First-principles data

Sn adatom at a close-packed Ag(100) step / r2SCAN+rVV10 / distance to the nearest Ag atom at the step's foot: 2.81 angstrom / q_B at the foot of the step: 0.26 e / Hirshfeld spin moment, absolute value, at the step's foot: 0.00 Bohr magnetons